{"formula": "tetragonal Ba2Al", "sg": "I4/mmm, #139", "xc": "MS-PBEl", "DOS within ~0.4 eV of E_F [states/eV per atom]": 0.853}
{"formula": "monoclinic Au3Sn2Sb2", "sg": "C2/m, #12", "case": "Au-site Li (Li_Au) (7-fold site), 1 in 12", "xc": "r2SCAN+SOC", "DOS within ~0.4 eV of E_F [states/eV per atom]": 0.398}
{"formula": "IrCuAl2", "sg": "Fm-3m", "case": "Ga substituting for Al, 1 in 16", "xc": "HSE06", "DOS within ~0.4 eV of E_F [states/eV per atom]": 0.315}
{"formula": "B2 ruthenium monosilicide", "xc": "r2SCAN+SOC", "DOS within ~0.4 eV of E_F [states/eV per atom]": 0.131}
{"formula": "trigonal HfTaS2Te2", "sg": "P3m1, #156", "xc": "r2SCAN+D3(BJ)-ATM", "DOS within ~0.4 eV of E_F [states/eV per atom]": 0.429}
{"formula": "delta-Pd2Al3", "xc": "r²SCAN", "DOS within ~0.4 eV of E_F [states/eV per atom]": 0.222}
{"formula": "orthorhombic Mg8AuAl2", "sg": "Immm, #71", "xc": "HSE06", "DOS within ~0.4 eV of E_F [states/eV per atom]": 0.300}
{"formula": "rhombohedral Zr2GaC", "sg": "R3m, #160", "xc": "PBEsol", "DOS within ~0.4 eV of E_F [states/eV per atom]": 0.458}
{"formula": "tetragonal CuCo2Te4", "sg": "I4_1/amd, #141", "case": "neutral Te-on-Cu antisite defect (Te_Cu), 28-atom cell", "xc": "r²SCAN", "DOS within ~0.4 eV of E_F [states/eV per atom]": 0.391}
{"formula": "trigonal V2W3CN4", "sg": "P3m1, #156", "case": "neutral vanadium-on-W antisite defect (site 3 of 3), 40-atom cell", "xc": "BEEF-vdW", "remark": "doubtful: the average over energy may be far from the value at the Fermi level itself, and can even change the other way", "DOS within ~0.4 eV of E_F [states/eV per atom]": 0.395}
{"formula": "monoclinic Hf5SnSb2", "sg": "C2/c, #15", "case": "Sn-site Ge (Ge_Sn), 1 in 4", "xc": "MS-PBEl", "DOS within ~0.4 eV of E_F [states/eV per atom]": 0.674}
{"formula": "cubic RuCu3Al8", "sg": "Pm-3m, #221", "case": "Al-site Cd (Cd_Al), 1 in 32", "xc": "PBEsol", "DOS within ~0.4 eV of E_F [states/eV per atom]": 0.384}
{"formula": "TaWGeSi3", "sg": "P4mm", "case": "Nb substituting for W, 1 in 4", "xc": "WC", "DOS within ~0.4 eV of E_F [states/eV per atom]": 0.253}
{"formula": "cubic Mn2RuSn", "sg": "F-43m, #216", "case": "Sn-site Ga (Ga_Sn), 1 in 8", "xc": "PBEsol", "remark": "doubtful", "DOS within ~0.4 eV of E_F [states/eV per atom]": 0.683, "spin polarization P close to the Fermi level [%]": 56.45, "total spin moment per cell [μ_B]": 15.05, "highest spin moment of any atom [μ_B]": 3.275}
{"formula": "orthorhombic Ag14GaSn", "sg": "Amm2, #38", "case": "neutral Ag vacancy (V_Ag) (site 6 of 7), 32-atom cell", "xc": "SOGGA", "DOS within ~0.4 eV of E_F [states/eV per atom]": 0.292}
{"formula": "tetragonal PtAu2", "sg": "I4/mmm, #139", "case": "neutral native Au interstitial (Au_i), 27-atom cell", "xc": "revTPSS", "remark": "doubtful", "DOS within ~0.4 eV of E_F [states/eV per atom]": 0.573}
{"formula": "Ba6PtSb2", "sg": "P31m", "case": "P substituting for Sb, 1 in 6", "xc": "r²SCAN", "DOS within ~0.4 eV of E_F [states/eV per atom]": 0.857}
{"formula": "Ti3Ir2CoGa2Al", "sg": "Amm2", "xc": "PBEsol", "DOS within ~0.4 eV of E_F [states/eV per atom]": 0.615, "spin polarization P close to the Fermi level [%]": 2.97, "highest spin moment of any atom [μ_B]": 0.238}
{"formula": "NbW2", "sg": "Fd-3m", "case": "Y substituting for Nb, 1 in 8", "xc": "PBEsol", "DOS within ~0.4 eV of E_F [states/eV per atom]": 0.843}
{"formula": "cubic Sr2ZrAlO6", "sg": "Fm-3m, #225", "case": "Zr-site Sn (Sn_Zr), 1 in 4", "xc": "HSE06", "DOS within ~0.4 eV of E_F [states/eV per atom]": 0.372}
{"formula": "orthorhombic MgPt7Ge2Bi2", "sg": "Fmmm, #69", "case": "Ge-site Sb (Sb_Ge), 1 in 4", "xc": "HSE06", "DOS within ~0.4 eV of E_F [states/eV per atom]": 0.408}
{"formula": "rhombohedral Mg2Ni3B", "sg": "R-3m, #166", "case": "Ni-site Pt (Pt_Ni), 1 in 12", "xc": "MS-PBEl", "DOS within ~0.4 eV of E_F [states/eV per atom]": 0.417}
{"formula": "triclinic Nb10Ga3Sn3", "sg": "P1, #1", "xc": "PBEsol", "DOS within ~0.4 eV of E_F [states/eV per atom]": 0.630}
{"formula": "monoclinic Sr3Mg3Ga8", "sg": "C2/m, #12", "xc": "LDA", "DOS within ~0.4 eV of E_F [states/eV per atom]": 0.326}
{"formula": "L12 Fe3Ge", "case": "Ge-site Ir (Ir_Ge), 1 in 8", "xc": "optB86b-vdW", "DOS within ~0.4 eV of E_F [states/eV per atom]": 0.961, "spin polarization P close to the Fermi level [%]": -28.98, "total spin moment per cell [μ_B]": 50.52, "highest spin moment of any atom [μ_B]": 2.166}
{"formula": "tetragonal Sc2NiAl8", "sg": "P4/mmm, #123", "case": "neutral native Ni interstitial (Ni_i), 44-atom cell", "xc": "PBEsol", "DOS within ~0.4 eV of E_F [states/eV per atom]": 0.351}
{"formula": "orthorhombic Nb2Au", "sg": "Fmmm, #69", "xc": "optB88-vdW", "DOS within ~0.4 eV of E_F [states/eV per atom]": 0.667}
{"formula": "Hf3VN", "sg": "Cmcm", "xc": "r2SCAN+rVV10", "DOS within ~0.4 eV of E_F [states/eV per atom]": 0.968}
{"formula": "trigonal ordered PtS0.4Se0.6Te", "sg": "P3m1, #156", "case": "neutral Te vacancy (V_Te) (site 1 of 5), 60-atom cell", "xc": "r2SCAN+D3(BJ)", "DOS within ~0.4 eV of E_F [states/eV per atom]": 0.284}
{"formula": "tetragonal Ba2AuSb", "sg": "P4/mmm, #123", "case": "Ba-site Sr (Sr_Ba), 6.25% Sr", "xc": "PBEsol", "DOS within ~0.4 eV of E_F [states/eV per atom]": 0.391}
{"formula": "Sc2InAlC", "sg": "P4/mmm", "case": "Zn substituting for In, 12.5% Zn", "xc": "HSEsol", "DOS within ~0.4 eV of E_F [states/eV per atom]": 0.198}
{"formula": "monoclinic Pt5Ni3Si8", "sg": "Pm, #6", "case": "Ni-site Ru (Ru_Ni) (site 1 of 3), 1 in 6", "xc": "r²SCAN", "DOS within ~0.4 eV of E_F [states/eV per atom]": 0.229}